Calculated properties

When intermetallic ZnIn8Sn2 (No. 12) is calculated with r2SCAN meta-GGA, the free-carrier plasma frequency is 7.77 eV, the root mean square (RMS) electron velocity on the Fermi surface is 12.1 ×10⁵ m/s, the figure of merit ρ0λ is 10.3 ×10⁻¹⁶ Ω m², the smallest principal plasma frequency is 7.34 eV, the maximum plasma frequency is 8.07 eV and the ρλ along the most favorable axis is 9.70 ×10⁻¹⁶ Ω m². When BaAu6Ge3 (barium gold germanide) (No. 146) is calculated with r2SCAN meta-GGA, the free-carrier plasma frequency is 3.48 eV, the root mean square (RMS) electron velocity on the Fermi surface is 4.72 ×10⁵ m/s, the figure of merit ρ0λ is 20.6 ×10⁻¹⁶ Ω m², the smallest principal plasma frequency is 3.42 eV, the maximum plasma frequency is 3.60 eV and the ρλ along the most favorable axis is 19.1 ×10⁻¹⁶ Ω m². When intermetallic Zr8Ta (No. 139) is calculated with r2SCAN meta-GGA, the free-carrier plasma frequency is 5.08 eV, the root mean square (RMS) electron velocity on the Fermi surface is 4.01 ×10⁵ m/s, the figure of merit ρ0λ is 8.10 ×10⁻¹⁶ Ω m², the smallest principal plasma frequency is 4.99 eV, the maximum plasma frequency is 5.25 eV and the ρλ along the most favorable axis is 7.51 ×10⁻¹⁶ Ω m². When Sc3PtAl3Si2 (scandium platinum aluminum silicide) (No. 189) is calculated with r2SCAN meta-GGA, the free-carrier plasma frequency is 3.24 eV, the root mean square (RMS) electron velocity on the Fermi surface is 4.07 ×10⁵ m/s, the figure of merit ρ0λ is 20.5 ×10⁻¹⁶ Ω m², the smallest principal plasma frequency is 2.78 eV, the maximum plasma frequency is 3.44 eV and the ρλ along the most favorable axis is 18.8 ×10⁻¹⁶ Ω m². We ran r2SCAN meta-GGA on CaRhAs2 (calcium rhodium arsenide) (No. 129) and found that its free-carrier plasma frequency is 5.16 eV, its root mean square (RMS) electron velocity on the Fermi surface is 6.59 ×10⁵ m/s, its figure of merit ρ0λ is 15.2 ×10⁻¹⁶ Ω m², its smallest principal plasma frequency is 1.35 eV, its maximum plasma frequency is 6.24 eV and its ρλ along the most favorable axis is 10.6 ×10⁻¹⁶ Ω m². We ran r2SCAN meta-GGA on intermetallic Sc3Pt4Al (No. 123) and found that its free-carrier plasma frequency is 5.92 eV, its root mean square (RMS) electron velocity on the Fermi surface is 7.14 ×10⁵ m/s, its figure of merit ρ0λ is 10.5 ×10⁻¹⁶ Ω m², its smallest principal plasma frequency is 4.32 eV, its maximum plasma frequency is 6.57 eV and its ρλ along the most favorable axis is 8.85 ×10⁻¹⁶ Ω m². We ran r2SCAN meta-GGA on Mg2Cu (Fddd) and found that its free-carrier plasma frequency is 5.75 eV, its root mean square (RMS) electron velocity on the Fermi surface is 8.97 ×10⁵ m/s, its figure of merit ρ0λ is 14.0 ×10⁻¹⁶ Ω m², its smallest principal plasma frequency is 5.20 eV, its maximum plasma frequency is 6.33 eV and its ρλ along the most favorable axis is 12.0 ×10⁻¹⁶ Ω m². When intermetallic Mg4In2Ga (No. 63) is calculated with r2SCAN meta-GGA, the free-carrier plasma frequency is 5.54 eV, the root mean square (RMS) electron velocity on the Fermi surface is 8.42 ×10⁵ m/s, the figure of merit ρ0λ is 14.5 ×10⁻¹⁶ Ω m², the smallest principal plasma frequency is 5.26 eV, the maximum plasma frequency is 5.90 eV and the ρλ along the most favorable axis is 13.8 ×10⁻¹⁶ Ω m². When La3In3AlGe2 (lanthanum indium aluminum germanide) (No. 189) is calculated with r2SCAN meta-GGA, the free-carrier plasma frequency is 1.96 eV, the root mean square (RMS) electron velocity on the Fermi surface is 3.15 ×10⁵ m/s, the figure of merit ρ0λ is 44.1 ×10⁻¹⁶ Ω m², the smallest principal plasma frequency is 1.84 eV, the maximum plasma frequency is 2.20 eV and the ρλ along the most favorable axis is 35.4 ×10⁻¹⁶ Ω m². We ran r2SCAN meta-GGA on Sr2NiSi2 (strontium nickel silicide) (No. 12) and found that its free-carrier plasma frequency is 3.28 eV, its root mean square (RMS) electron velocity on the Fermi surface is 4.16 ×10⁵ m/s, its figure of merit ρ0λ is 20.9 ×10⁻¹⁶ Ω m², its smallest principal plasma frequency is 1.72 eV, its maximum plasma frequency is 4.04 eV and its ρλ along the most favorable axis is 13.0 ×10⁻¹⁶ Ω m². When SrYPd2Al4 (Amm2) is calculated with r2SCAN meta-GGA, the free-carrier plasma frequency is 3.92 eV, the root mean square (RMS) electron velocity on the Fermi surface is 4.96 ×10⁵ m/s, the figure of merit ρ0λ is 17.2 ×10⁻¹⁶ Ω m², the smallest principal plasma frequency is 3.38 eV, the maximum plasma frequency is 4.69 eV and the ρλ along the most favorable axis is 12.5 ×10⁻¹⁶ Ω m². When CaAg3In2 (Cmcm) is calculated with r2SCAN meta-GGA, the free-carrier plasma frequency is 4.93 eV, the root mean square (RMS) electron velocity on the Fermi surface is 6.92 ×10⁵ m/s, the figure of merit ρ0λ is 15.3 ×10⁻¹⁶ Ω m², the smallest principal plasma frequency is 4.37 eV, the maximum plasma frequency is 5.55 eV and the ρλ along the most favorable axis is 13.0 ×10⁻¹⁶ Ω m². When intermetallic Ta2CuZn (No. 99) is calculated with r2SCAN meta-GGA, the free-carrier plasma frequency is 5.85 eV, the root mean square (RMS) electron velocity on the Fermi surface is 5.71 ×10⁵ m/s, the figure of merit ρ0λ is 8.95 ×10⁻¹⁶ Ω m², the smallest principal plasma frequency is 4.88 eV, the maximum plasma frequency is 6.28 eV and the ρλ along the most favorable axis is 7.42 ×10⁻¹⁶ Ω m². We ran r2SCAN meta-GGA on Y6AuSe5 (C2/m) and found that its free-carrier plasma frequency is 2.32 eV, its root mean square (RMS) electron velocity on the Fermi surface is 4.05 ×10⁵ m/s, its figure of merit ρ0λ is 39.1 ×10⁻¹⁶ Ω m², its smallest principal plasma frequency is 2.20 eV, its maximum plasma frequency is 2.42 eV and its ρλ along the most favorable axis is 36.5 ×10⁻¹⁶ Ω m². We ran r2SCAN meta-GGA on intermetallic YCoAl2 (No. 65) and found that its free-carrier plasma frequency is 2.13 eV, its root mean square (RMS) electron velocity on the Fermi surface is 2.94 ×10⁵ m/s, its figure of merit ρ0λ is 36.2 ×10⁻¹⁶ Ω m², its smallest principal plasma frequency is 1.17 eV, its maximum plasma frequency is 3.02 eV and its ρλ along the most favorable axis is 19.9 ×10⁻¹⁶ Ω m². We ran r²SCAN+U on Cs2V3MoF12 (cesium vanadium molybdenum fluoride) (No. 166) and found that its free-carrier plasma frequency is 0.33 eV, its root mean square (RMS) electron velocity on the Fermi surface is 1.05 ×10⁵ m/s, its figure of merit ρ0λ is 481 ×10⁻¹⁶ Ω m², its smallest principal plasma frequency is 0.01 eV, its maximum plasma frequency is 0.40 eV and its ρλ along the most favorable axis is 321 ×10⁻¹⁶ Ω m².